Calculated properties

- Ta3NbGa4 (space group Cm): DFT-r2SCAN average bond length from Nb to its 11 closest atoms 2.891 angstrom, average bond length from Ta to its 11 closest atoms 2.890 angstrom